Simulation summary

Cd3SeS2 (Cmc2_1), (110) slab, film 18.8 angstroms in thickness by HSE06@PBE => calculated band gap E_g 2.1 eV
W6C5 (C2/m), (010) slab, film 4.6 angstroms in thickness by DFT (PBE) => calculated band gap E_g 0.0 eV
Ag2MgC2O6 (P-1) by HSE06@PBE => calculated band gap E_g 3.2 eV
AgScS2 (R3m) by HSE06 hybrid DFT => calculated band gap E_g 2.3 eV
TiH2, slab cut parallel to the (111) plane, thickness of about 10 Å, with substitution of the outermost H by F by DFT (PBE) => calculated band gap E_g 0.0 eV
cassiterite (SnO2), (100) slab, film 4.8 angstroms in thickness by revPBE => calculated band gap E_g 1.9 eV; vs observed: bulk SnO2 (rutile, P42/mnm): band gap = 3.5 eV
ordered GaTe0.25Se0.75 (P2/m), atomically thin sheet, 2 monolayers by HSEsol => calculated band gap E_g 1.9 eV
Na2Li2SeS3 (P3m1) by PBE+D3 => calculated band gap E_g 0.8 eV